First-principles data

## C16 Zr2Ni (I4/mcm), (111) surface, no spin
r²SCAN results
surface energy σ: 1.97 J m⁻²

## Ac3Cu4Ge4 (Immm), (013) surface
r²SCAN results
surface energy σ: 1.13 J m⁻²

## AgAu$_{5}$ intermetallic (R32, No. 155), (0001) slab
r²SCAN results
surface energy σ: 0.87 J m⁻²

## BePdSe2 (P42/mmc), (101) surface
r²SCAN results
remark: may be polar
surface energy σ: 0.78 J m⁻²